At the r2SCAN+rVV10 level, BiGaZrO5 [P2_1/c] shows a density of 7.32 g/cm³, an energy above competing phases of 17 meV/atom and a cohesive energy of 5.73 eV/atom.
According to HSE06 under pressure (with r2SCAN+rVV10's cells and pressures), Cs2ErInBr6 [P2_1/c] (remark: 4f levels left out) has a least direct HSE06 gap's slope with the logarithm of the volume of 3.83 eV.
At the r2SCAN+rVV10 level, VAuSb [P4/nmm] shows a net moment of 0.00 μB per atom.
According to DFT (r2SCAN), Li4O(O2) [Pnma] has a volume of 8.8 Å³ per atom.